Calculated properties

When Cr as a dilute alloying solute in Zr₃Si [P4₂/n, #86] is calculated with r²SCAN, the Si-site substitutional solution enthalpy of Cr is 1.00 eV, the solution energy of Cr on the Si site at saturation is 1.00 eV, the volume change per Cr atom substituting for Si is 3.8 Å^3 and the Cr–vacancy binding energy for Cr on the Si site is 0.17 eV.